tetragonal La8O8Te3S (space group P4/mmm) was studied in MACE-MPA-0 (machine-learned potential), where its bulk modulus K equals 68 GPa.

Within DFT-HSE06, monoclinic BaTi2InO6 (space group Cm) (using the BaTi2AlO6 cell parameters) is found to have a net magnetic moment μ of 0.10 Bohr magnetons per atom.

Within mBJ, rhombohedral Na5H4F (space group R-3m) (under biaxial strain of +0.5% in the (0001) plane) is found to have an electron effective mass m* of 0.66 m0.

Within TPSS, Li2Ba2AsBi (space group Pmma) (remark: doubtful: it includes the strain energy of another functional's geometry) is found to have an energy difference ΔE with respect to the P-6m2 ordered configuration of 1.052 meV/atom.

Within DFT-r2SCAN, rhombohedral Mn2Se3 (space group R-3) is found to have an electronic DOS in a window of about ±0.2 eV centered on the Fermi energy of 0.567 states/eV per atom and a max. atomic spin moment ms of 3.302 Bohr magnetons.

triclinic C7H11NO5 (space group P-1) (ε_[010] = -1%, uniaxial) was studied in DFT-r2SCAN (remark: doubtful), where its harmonic mean of the directional hole effective masses equals 6.025 m0.

Within DFT-r2SCAN, tetragonal RhCo3Ni2Cu6 (space group I4/mmm) is found to have a volume per atom of 11.6 Å³/atom.

orthorhombic LuCo (space group Cmcm) was studied in DFT-r2SCAN, where its ΔEf equals -0.12 eV per atom.

Within DFT-r2SCAN, La2RhIn4Pb2 (space group I4/mmm) is found to have a ΔEf of -0.64 eV per atom.

tetragonal IrRhNi4Al6 (space group I4mm) was studied in DFT-r2SCAN, where its volume per atom equals 12.4 Å³/atom.

rhombohedral Ge2Bi2S2Te3 (space group R3m) was studied in rev-vdW-DF2, where its ΔEf equals -0.19 eV per atom.

tetragonal Zr5Zn4Al (space group P4/mmm) was studied in DFT-PBEsol, where its electronic DOS in a window of about ±0.2 eV centered on the Fermi energy equals 0.674 states/eV per atom.